Computed values

Task: estimate the DFT-HSE06 result for Al2Si2O7 in C2/c.
Answer: absolute Raman efficiency of the dominant line above 50 cm⁻¹ at the HSE06 level 11.4 10⁻⁹ per cm and steradian, total Raman scattering efficiency above 50 cm⁻¹ (HSE06, LO modes excluded) 48.2 10⁻⁹ per cm and steradian, area of the most intense Raman band as a percentage of the total spectral area (HSE06) 24 % and highest Γ-point phonon frequency without LO–TO splitting (HSE06) 1135 cm^-1